Simulation summary

DFT (r2SCAN) gives Au_Ti in rhombohedral BaTiO3 a Bader charge of the Au atom (defect charge +1) of 1.67 e, a Bader charge of the Au atom (defect charge 0) of 1.44 e, a Bader charge of the Au atom (defect charge -2) of 0.95 e and a Bader charge of the Au atom (defect charge -3) of 0.60 e.